Computed values

1. Sc/Ta-substituted BaZrO₃ in the perovskite structure (1 Zr-site Sc and 1 Zr-site Ta per 8 f.u.), lowest-energy arrangement identified, zero stress, space group P4/mmm: r2SCAN+rVV10 (remark: not checked against measurements; its symmetry isn't settled) mean bond length of Sc 2.117 Å, shortest bond of Sc 2.088 Å, effective coordination number of Sc 5.9, largest displacement of Sc from its ideal site 0.00 Å, largest displacement of O from its ideal site 0.11 Å